Calculated properties

CaPtAl (space group Pnma), (100) surface, 7.1 Å film
functional: r²SCAN
γ_surf: 1.31 J/m²

ordered PdSe0.5S1.5 (space group P2_1, monoclinic), Te_{Se}, 1-in-4 replacement
functional: r2SCAN+rVV10
density of states N(E) averaged over approximately EF ± 0.4 eV: 0.134 states/eV per atom

Ba5GaSi2 (space group I4/mcm, tetragonal), neutral Si_{i}, 32 atoms per supercell, pure elements as reference
functional: PBEsol
defect formation energy: 0.11 eV

stannite-type Cu2ZnSiTe4, Ir_{Zn}, 1-in-4 replacement
functional: PBEsol
remark: doubtful
energy of substitution: 1.94 eV

In5AsSb4 (space group Cm), neutral As-on-In antisite (next to 2 As and 2 Sb), 30-atom cell, from the pure elements
functional: HSE06
remark: doubtful: it includes the strain energy of another functional's geometry
defect formation energy: 1.65 eV

InAl8 (space group I4/mmm, tetragonal), neutral V_{Al} (next to 11 Al and 1 In), periodic cell with 27 atoms
functional: HSEsol+SOC
remark: doubtful
density of states N(E) averaged over approximately EF ± 0.4 eV: 0.335 states/eV per atom

PdNiF6 (10-10) (space group R-3, rhombohedral), 5.7 Å thick
functional: r²SCAN
magnetization M: 0.15 μB/atom

ordered Hf0.8Ti0.2S2 (space group P-3m1, trigonal), Sb_{Ti}, 1-in-4 replacement
functional: SevenNet-l3i5+D3(BJ) (machine-learned potential)
energy of substitution: 3.07 eV

SnGe3Se8 (space group C2)
functional: GLLB-SC
calculated band gap: 2.89 eV

HfNb2Ge, (001) film, about 8 Å thick (on the ordered crystal's own axes), with V for the outermost Nb
functional: r²SCAN
calculated band gap: 0.00 eV

half-Heusler TiPtGe (space group F-43m), Ir substituting for Ge, 1 in 8
functional: MACE-MPA-0+D3(BJ) (machine-learned potential)
energy of substitution: 2.57 eV

Cd4ZnS4Se (space group R3m), (11-20) surface, 8.2 Å film
functional: PBEsol+U
remark: doubtful: it includes the strain energy of another functional's geometry
γ_surf: 0.41 J/m²

Ga5N2As2Sb (space group R3m, rhombohedral)
functional: MACE-MPA-0 (machine-learned potential)
VRH shear modulus G: 20.28 GPa
VRH-averaged elastic modulus E: 55.48 GPa
elastic stiffness constant C11: 88.22 GPa
elastic stiffness constant C12: 51.76 GPa
elastic stiffness constant C13: 58.72 GPa
elastic stiffness constant C33: 129.8 GPa

Ni3In (space group P6_3/mmc, hexagonal), Pt_{In}, 1-in-6 replacement
functional: BEEF-vdW
remark: doubtful
net spin magnetic moment per cell: 3.237 Bohr magnetons

PtSTe (space group P2_1/m, monoclinic), neutral V_{Pt}, 24 atoms per supercell, pure elements as reference
functional: HSE06
remark: doubtful: it includes the strain energy of another functional's geometry
defect formation energy: 2.62 eV

Nb2TiC3 (010) (space group C2/m, monoclinic), 9.3 Å thick
functional: PBEsol
density of states N(E) averaged over approximately EF ± 0.2 eV: 0.424 states/eV per atom

RbLiSnF6 (11-20) (space group P312, trigonal), 8.1 Å thick
functional: HSE12
calculated minimum vertical band gap: 5.079 eV

NiRh2S4 (space group I4_1/amd, tetragonal)
functional: PBEsol
lattice parameter a: 6.768 angstrom
unit-cell edge length c: 9.591 angstrom

YScIrNi (space group F-43m, cubic), neutral Ir_{Y}, periodic cell with 32 atoms
functional: PBEsol
density of states N(E) averaged over approximately EF ± 0.4 eV: 0.642 states/eV per atom

cubic BaF2 (110) (space group Fm-3m, cubic), 4.3 Å thick
functional: HISS+SOC
calculated band gap: 8.42 eV
observed: bulk BaF2 (Fm-3m): band gap = 10.5 eV

LiUN2 (001) (space group I4_1/amd, tetragonal), 16.5 Å thick
functional: HSE06
remark: doubtful
EA: 1.45 eV

RuPtNi2Al2 (space group P4mm, tetragonal)
functional: HSE06
density of states N(E) averaged over approximately EF ± 0.2 eV: 0.554 states/eV per atom

PdBr3 (space group C2/m, monoclinic), freestanding sheet, 2-layer-thick film
functional: TASK
work function φ: 5.93 eV

Zr5C3N2 (space group C2/m, monoclinic)
functional: LDA
density of states N(E) averaged over approximately EF ± 0.4 eV: 0.243 states/eV per atom